DFT results

Calculations on Sc3Zr [P4/mmm] with PET-OMat-S (machine-learned potential) yield a lowest ω_opt(Γ) (< 0 if imaginary) of 101.0 cm⁻¹.
Calculations on rhombohedral Sn7Se5Te2 [R-3m] with r²SCAN yield a calculated energy gap of 0.00 eV.
Calculations on orthorhombic Hf6W3Pd2Au [Cmmm] with SOGGA yield a calculated energy gap of 0.00 eV.
With GGA-PBEsol, we obtain for tetragonal MgHgS2 [P-4m2] a hole eff. mass (directional harmonic avg.) of 0.337 mₑ, a Voigt–Reuss–Hill shear modulus of 16.45 GPa, an E_VRH of 45.12 GPa, an elastic stiffness constant C11 of 89.55 GPa and an elastic stiffness constant C12 of 38.78 GPa.
With HSE, we obtain for La2Zn2AsSbO2 [P4mm] a calculated energy gap of 0.90 eV.
With PET-OMAD-S (machine-learned potential), we obtain for rock-salt SrO [Fm-3m] (-0.5% uniaxial strain along [110]) an energy relative to the unstrained structure of 0.180 meV per atom and an axial stress under uniaxial loading (tensile positive) of -0.678 GPa.
Calculations on β-GaN (biaxial ε∥ = +2.4%, (110) plane) with GGA-PBEsol yield an energy relative to the unstrained structure of 15.90 meV per atom and an average in-plane normal stress (+ tensile, − compressive) of 9.199 GPa.
Calculations on hexagonal CsRbLu2O4 [P-6m2] with GGA-PBEsol (remark: without LO-TO splitting) yield a highest-frequency Γ mode without LO–TO splitting of 482 cm⁻¹.